We ran r2SCAN+rVV10 on NpBrCl4 (P-1) and found that its energy above hull is 105 meV/atom, its cohesive energy is 3.66 eV/atom, its density is 4.20 g/cm³ and its formation energy with spin-orbit coupling is -1.734 eV/atom.